ScAsSe3 (P21/m) by r2SCAN -> density 4.764 g/cm³, mean distance to the nearest neighbour 2.640 Å, lattice constant a 6.801 Å, lattice constant b 3.828 Å, lattice constant c 9.808 Å, β of the conventional cell 103.1 °
Ca2RhSi (Amm2) by r2SCAN -> density 3.628 g/cm³, mean distance to the nearest neighbour 2.663 Å, lattice constant a 4.134 Å, lattice constant b 4.553 Å, lattice constant c 10.27 Å, mean distance from the Rh site to its 2 nearest neighbours 2.304 Å
AgHg2InSeS3 (Cm) by r2SCAN -> density 6.336 g/cm³, mean distance to the nearest neighbour 2.512 Å, lattice constant a 15.32 Å, lattice constant b 4.203 Å, lattice constant c 7.283 Å, β of the conventional cell 116.7 °
Cu2TiAs2 (P-3m1) by r2SCAN -> density 6.763 g/cm³, mean distance to the nearest neighbour 2.440 Å, lattice constant a 3.835 Å, lattice constant c 6.261 Å, mean distance from the Ti site to its 6 nearest neighbours 2.648 Å
TaVMo2 (Cmmm) by r2SCAN -> density 11.31 g/cm³, mean distance to the nearest neighbour 2.629 Å, lattice constant a 3.151 Å, lattice constant b 4.560 Å, lattice constant c 8.657 Å, mean distance from the V site to its 8 nearest neighbours 2.676 Å
Ti3VCN (Imm2) by r2SCAN -> density 4.896 g/cm³, mean distance to the nearest neighbour 2.023 Å, lattice constant a 4.060 Å, lattice constant b 4.218 Å, lattice constant c 8.737 Å, mean distance from the V site to its 3 nearest neighbours 2.026 Å
Mn3Pt (Pm-3m), +3% biaxial strain in the (110) plane by PBEsol (remark: doubtful) -> density 12.02 g/cm³, mean distance to the nearest neighbour 2.568 Å, shortest distance from Mn to its first shell of neighbours 2.568 Å, longest distance from Mn to its first shell of neighbours 2.616 Å, strain normal to the (110) plane 1.091 %
YIn3GaN5 (R3m) by r2SCAN -> density 6.234 g/cm³, mean distance to the nearest neighbour 2.109 Å, lattice constant a 3.504 Å, lattice constant c 43.07 Å, mean distance from the Y site to its 4 nearest neighbours 2.214 Å
chalcopyrite GaAlP2 by r2SCAN -> density 3.232 g/cm³, mean distance to the nearest neighbour 2.365 Å, lattice constant a 5.462 Å, lattice constant c 10.93 Å, mean distance from the P site to its 4 nearest neighbours 2.365 Å
Hf6Nb2CrIn3 (Cmmm) by r2SCAN -> density 11.28 g/cm³, mean distance to the nearest neighbour 2.901 Å, lattice constant a 4.904 Å, lattice constant b 14.69 Å, lattice constant c 6.756 Å, mean distance from Cr to its 8 nearest neighbours 2.852 Å
Ti4Ir (I4/m) by r2SCAN -> density 7.966 g/cm³, mean distance to the nearest neighbour 2.664 Å, lattice constant a 7.198 Å, lattice constant c 3.087 Å, mean distance from the Ir site to its 8 nearest neighbours 2.664 Å
NbRu3 (I4/mmm) by r2SCAN -> density 11.30 g/cm³, mean distance to the nearest neighbour 2.730 Å, lattice constant a 3.860 Å, lattice constant c 7.815 Å, mean distance from the Ru site to its 12 nearest neighbours 2.741 Å
ScBrI2 (P21/m) by r2SCAN -> density 3.787 g/cm³, mean distance to the nearest neighbour 2.808 Å, lattice constant a 9.717 Å, lattice constant b 3.732 Å, lattice constant c 10.28 Å, β of the conventional cell 117.0 °
Na2Te5 (C2/m) by r2SCAN -> density 4.736 g/cm³, mean distance to the nearest neighbour 2.966 Å, lattice constant a 9.965 Å, lattice constant b 8.788 Å, lattice constant c 5.906 Å, β of the conventional cell 112.0 °
BeAlSiP3 (Cc) by r2SCAN -> density 2.422 g/cm³, mean distance to the nearest neighbour 2.219 Å, lattice constant a 11.08 Å, lattice constant b 6.392 Å, lattice constant c 7.100 Å, β of the conventional cell 121.1 °
LaCu4Ga (Cmmm) by r2SCAN -> density 7.952 g/cm³, mean distance to the nearest neighbour 2.623 Å, lattice constant a 5.214 Å, lattice constant b 8.942 Å, lattice constant c 4.146 Å, mean distance from the La site to its 18 nearest neighbours 3.212 Å